Simulation summary

r2SCAN+rVV10 run on I/Ir(100) with 10.2 I atoms nm⁻² adsorbed on the originally clean surface, 1.18 nm² cell (remark: a rebuilt layer, which a real surface needn't reach; from a provisional projection) finished: mean ICOHP of the intact back bonds to Ir before the modification (surface Ir bonded to 1 I of the added atoms) = -1.62 eV, mean ICOHP of the intact back bonds to Ir after the modification (surface Ir bonded to 1 I of the added atoms) = -1.57 eV